With PBE0-D3(BJ) on r2SCAN+rVV10 geometries, we obtain for one Xe atom in TiSi2O6 glass (remark: not checked against measurements; a learned potential made the glass) a median permeation barrier over 5 cells (highest point on the lowest-barrier path through the glass, relative to the free gas) of 2.67 eV. Calculations on one triplet O2 molecule in amorphous SnO2 (at one cell's bottleneck, centred 1.37 Å from the nearest atom of the undisturbed glass, closest contact O to Sn 2.18 Å) with r2SCAN on r2SCAN+rVV10 geometries (remark: not checked against measurements; a learned potential made the glass; bonds of the glass change; the search can miss sites where the gas takes an electron or reacts; what the saddle joins is unconfirmed; the barrier is only a lower bound for its path; the gas is partly an ion, which semilocal DFT favours; some of the gas's spin passes to the glass; a lower path may be missing) yield an energy barrier for permeation from the gas phase to the highest saddle point on the most favourable path through the glass of 4.91 eV and an energy barrier for diffusion along the easiest path through the glass (highest point minus lowest-energy site) of 2.91 eV. Calculations on one Kr atom in HfAl2O5 glass (at one cell's bottleneck, in a ring of 5 Al and 5 O atoms, centred 1.17 Å from the nearest atom of the undisturbed glass, closest contact Kr to Al 2.48 Å) with r2SCAN on r2SCAN+rVV10 geometries (remark: not checked against measurements; a learned potential made the glass; bonds of the glass change; a lower path may be missing) yield an energy barrier for permeation from the gas phase to the highest saddle point on the most favourable path through the glass of 6.40 eV and an energy barrier for diffusion along the easiest path through the glass (highest point minus lowest-energy site) of 4.39 eV. Calculations on one Kr atom in Ga2O3 glass (at one cell's bottleneck, in a ring of 5 Ga and 5 O atoms, centred 1.58 Å from the nearest atom of the undisturbed glass, closest contact Kr to Ga 2.58 Å) with r2SCAN on r2SCAN+rVV10 geometries (remark: not checked against measurements; a learned potential made the glass; bonds of the glass change; a lower path may be missing) yield an energy barrier for permeation from the gas phase to the highest saddle point on the most favourable path through the glass of 4.93 eV and an energy barrier for diffusion along the easiest path through the glass (highest point minus lowest-energy site) of 2.94 eV. Calculations on one Cl2 molecule in GeS2 glass (at the limiting aperture of a single model cell, centered 2.57 Å from the closest atom of the undeformed glass, with a nearest contact of 2.83 Å from diffusant Cl to network S) with r2SCAN+rVV10 (remark: not checked against measurements; a learned potential made the glass; for the intact gas, which may also react with the glass) yield an energy barrier for permeation from the gas phase to the highest saddle point on the most favourable path through the glass of 0.59 eV, an energy barrier for diffusion along the easiest path through the glass (highest point minus lowest-energy site) of 1.35 eV and a ZPE correction to the permeation barrier of 0.02 eV. With PBE0-D3(BJ) on r2SCAN+rVV10 geometries, we obtain for one triplet O2 molecule in amorphous SiO_x (x = 1.75) in a supercell of composition Si40O70 (at one cell's bottleneck, in a ring of 8 Si and 8 O atoms, centred 2.3 Å from the nearest atom of the undisturbed glass, closest contact O to O 2.65 Å) (remark: not checked against measurements; the glass is a bond-switching model; the search can miss sites where the gas takes an electron or reacts) an energy barrier for permeation from the gas phase to the highest saddle point on the most favourable path through the glass of 0.22 eV and an energy barrier for diffusion along the easiest path through the glass (highest point minus lowest-energy site) of 0.47 eV. Calculations on one He atom in amorphous Y2Si2O7 with r2SCAN+rVV10 (remark: not checked against measurements; a learned potential made the glass) yield a median permeation barrier over 5 cells (highest point on the lowest-barrier path through the glass, relative to the free gas) of 1.22 eV, a ZPE-corrected permeation barrier (highest point on the lowest-barrier path through the glass, relative to the free gas, median of 5 cells) of 1.30 eV, an activation energy for diffusion, from the most stable site to the top of the easiest path through the glass (median of 5 cells) of 1.18 eV and a median ZPE-corrected diffusion barrier over 5 cells, from the most stable site to the highest point of the easiest path through the amorphous network of 1.22 eV. Calculations on one HF molecule in borosilicate glass with four B to 15 Si (modelled as Si30B8O72) (at one cell's bottleneck, in a ring of 8 Si, 2 B and 10 O atoms, centred 2.1 Å from the nearest atom of the undisturbed glass, closest contact H to O 1.46 Å) with r2SCAN on r2SCAN+rVV10 geometries (remark: not checked against measurements; the glass is a bond-switching model) yield an energy barrier for permeation from the gas phase to the highest saddle point on the most favourable path through the glass of 0.29 eV and an energy barrier for diffusion along the easiest path through the glass (highest point minus lowest-energy site) of 0.67 eV. With rev-vdW-DF2 on r2SCAN+rVV10 geometries, we obtain for one Kr atom in GeSe2 glass (at the limiting aperture of a single model cell, centered 2 Å from the closest atom of the undeformed glass, with a nearest contact of 3.25 Å from diffusant Kr to network Se) (remark: not checked against measurements; a learned potential made the glass; one of the path's saddles is unconfirmed, so the barrier may be too low) an energy barrier for permeation from the gas phase to the highest saddle point on the most favourable path through the glass of 0.92 eV and an energy barrier for diffusion along the easiest path through the glass (highest point minus lowest-energy site) of 1.07 eV. With r2SCAN on r2SCAN+rVV10 geometries, we obtain for one Ne atom in Ta2O5 glass (at one cell's bottleneck, in a ring of 5 Ta and 5 O atoms, centred 1.5 Å from the nearest atom of the undisturbed glass, closest contact Ne to O 2.29 Å) (remark: not checked against measurements; a learned potential made the glass; the top is approximate, as no saddle converged) an energy barrier for permeation from the gas phase to the highest saddle point on the most favourable path through the glass of 1.31 eV and an energy barrier for diffusion along the easiest path through the glass (highest point minus lowest-energy site) of 1.26 eV. Calculations on one Xe atom in amorphous SiC:H with a hydrogen content of 42 at.% (simulation cell Si40C44H60) (at one cell's bottleneck, in a ring of 9 Si and 9 C atoms, centred 1.31 Å from the nearest atom of the undisturbed glass, closest contact Xe to H 2.27 Å) with PBE0-D3(BJ) on r2SCAN+rVV10 geometries (remark: not checked against measurements; the glass is a bond-switching model) yield an energy barrier for permeation from the gas phase to the highest saddle point on the most favourable path through the glass of 3.33 eV and an energy barrier for diffusion along the easiest path through the glass (highest point minus lowest-energy site) of 3.80 eV. Calculations on one Ne atom in MgAl2O4 glass with r2SCAN+rVV10 (remark: not checked against measurements; a learned potential made the glass) yield a median permeation barrier over 5 cells (highest point on the lowest-barrier path through the glass, relative to the free gas) of 2.38 eV, a ZPE-corrected permeation barrier (highest point on the lowest-barrier path through the glass, relative to the free gas, median of 5 cells) of 2.43 eV, an activation energy for diffusion, from the most stable site to the top of the easiest path through the glass (median of 5 cells) of 2.16 eV and a median ZPE-corrected diffusion barrier over 5 cells, from the most stable site to the highest point of the easiest path through the amorphous network of 2.16 eV. Calculations on one HF molecule in regular-density glassy SiO2 (structure created by bond switching) (at one cell's bottleneck, in a ring of 7 Si and 7 O atoms, centred 2.41 Å from the nearest atom of the undisturbed glass, closest contact H to O 1.66 Å) with r2SCAN+rVV10 (remark: not checked against measurements; the glass is a bond-switching model) yield an energy barrier for permeation from the gas phase to the highest saddle point on the most favourable path through the glass of -0.20 eV, an energy barrier for diffusion along the easiest path through the glass (highest point minus lowest-energy site) of 0.34 eV and a ZPE correction to the permeation barrier of 0.08 eV. With PBE0-D3(BJ) on r2SCAN+rVV10 geometries, we obtain for one N2 molecule in Nb2O5 glass (at one cell's bottleneck, in a ring of 7 Nb and 7 O atoms, centred 1.93 Å from the nearest atom of the undisturbed glass, closest contact N to O 2.31 Å) (remark: not checked against measurements; a learned potential made the glass; bonds of the glass change) an energy barrier for permeation from the gas phase to the highest saddle point on the most favourable path through the glass of 2.02 eV and an energy barrier for diffusion along the easiest path through the glass (highest point minus lowest-energy site) of 2.22 eV. With rev-vdW-DF2 on r2SCAN+rVV10 geometries, we obtain for one H2 molecule in Hf2Si2O5N2 glass (at one cell's bottleneck, in a ring of 3 Hf, 4 Si, 3 N and 4 O atoms, centred 1.86 Å from the nearest atom of the undisturbed glass, closest contact H to O 2.13 Å) (remark: not checked against measurements; a learned potential made the glass) an energy barrier for permeation from the gas phase to the highest saddle point on the most favourable path through the glass of 0.82 eV and an energy barrier for diffusion along the easiest path through the glass (highest point minus lowest-energy site) of 0.86 eV. Calculations on one Ne atom in amorphous Sc2O3 (at one cell's bottleneck, in a ring of 4 Sc and 4 O atoms, centred 1.92 Å from the nearest atom of the undisturbed glass, closest contact Ne to O 2.16 Å) with PBE0-D3(BJ) on r2SCAN+rVV10 geometries (remark: not checked against measurements; a learned potential made the glass) yield an energy barrier for permeation from the gas phase to the highest saddle point on the most favourable path through the glass of 2.32 eV and an energy barrier for diffusion along the easiest path through the glass (highest point minus lowest-energy site) of 1.33 eV.